Calculated properties

## DyYO2(CN2) (P3m1)
r²SCAN results
electron mass (in the ab plane): 0.64 m_e
electron mass (along c): 1.4 m_e